DFT results

[rev-vdW-DF2] hydroxylated α-cristobalite SiO₂(101) (single silanols, 4.9 OH/nm²), band of the antisymmetric deformation of CH3 bonded to N (the higher in wavenumber of 2 such; one mode per cell) at the reacting site before the step O-Hf(NEtMe)(OH)2* + H2O → O-Hf(OH)3* + HNEtMe (earlier: Hf(NEtMe)4 binds at O-H and loses NEtMe as HNEtMe, then H2O replaces the grafted group's NEtMe with OH, releasing HNEtMe (twice)), 1.6 nm² supercell (remark: such values missed their lab check in r2SCAN+rVV10): vibrational frequency in the harmonic approximation = 1455 cm⁻¹